A hydrogen interstitial adjacent to a substitutional lithium impurity at the gallium site (H_i–Li_Ga) in beta-Ga2O3 in C2/m, #12 (charge -1, on the Ga site with 4 O at 1.84 to 1.87 Å, atom: O with 2 Ga at 1.78 to 1.84 Å and 1 Li at 1.82 Å, 1.8 Å from the defect) was studied in HSE06 ΔSCF on r²SCAN geometries (remark: such values missed their lab check), where its O 1s BE shift referenced to the same crystallographic site in the pristine host equals -1.72 eV and its O 1s binding energy minus its site-averaged value in the defect-free lattice equals -1.59 eV.